| Formula | Space group | Theory | Result |
|---|---|---|---|
| monoclinic Au7Mg3 | C2/m | r²SCAN | mean Bader charge (Mg) 1.64 e; mean Bader charge (Au) -0.70 e |
| KBeP | Pnma | r²SCAN | field gradient Vzz (K) 0.87 ×10²¹ V/m²; field gradient's asymmetry (K) 0.98; quadrupole coupling size (K) 1.26 MHz; highest NQR line (K) 0.726 MHz; field gradient Vzz (Be) 0.90 ×10²¹ V/m²; field gradient's asymmetry (Be) 0.22 |
| orthorhombic Ba3O6V | Cmc21 | r²SCAN | net moment 0.10 μB/atom |
| monoclinic HRbS3 | P21 | r2SCAN+rVV10 | bulk modulus 16 GPa |
| monoclinic MoO5Sb | P21/c | r2SCAN+U | largest spin moment within a sphere 0.50 μB; best other order less best altermagnet -4.1 meV per magnetic atom |
| Na3Cd2CoO6 | C2/m | r2SCAN+U | volume 11.8 Å³/atom |
| rhombohedral CuGdO2 | R-3m | r²SCAN | hole mass (in the ab plane) 3.1 m_e; hole mass (along c) 4.4 m_e |
| C4H20N4O6P2Zn | P21/c | r2SCAN + SOC | r2SCAN gap with the coupling 4.66 eV |